With PBE, we obtain for orthorhombic barium iodide a lowest zone-center optical phonon frequency (negative if imaginary) of 17.34 1/cm.
With PBE, we obtain for antifluorite Rb2O (Fm-3m) a lowest zone-center optical phonon frequency (negative if imaginary) of 101.3 1/cm.
With PET-OMat-S (machine-learned potential), we obtain for HfCo2NiSi4 (Pm) a lowest zone-center optical phonon frequency (negative if imaginary) of 83.22 1/cm.
Calculations on indium suboxide (In$_{2}$O) (Pn$\bar{3}$m, no. 224) with revPBE yield a lowest zone-center optical phonon frequency (negative if imaginary) of -90.72 1/cm.
Calculations on Hf$_{2}$ZrSSe$_{5}$ (P3m1, no. 156) ((0001)-plane biaxial strain: +1.6%) with MACE-MPA-0+D3(BJ) (machine-learned potential) yield a lowest zone-center optical phonon frequency (negative if imaginary) of 16.80 1/cm.
Calculations on Sn$_{4}$Ge$_{5}$C (R3m, no. 160) with PET-MAD-S 1.6 (machine-learned potential) yield a lowest zone-center optical phonon frequency (negative if imaginary) of 29.11 1/cm.
Calculations on NaCl-type lutetium bismuthide (under uniaxial strain of +0.8% in the [111] direction) with r²SCAN yield a lowest zone-center optical phonon frequency (negative if imaginary) of 112.8 1/cm.
With PBE, we obtain for TiSn$_{3}$S$_{8}$ (R$\bar{3}$m, no. 166) a lowest zone-center optical phonon frequency (negative if imaginary) of -64.07 1/cm.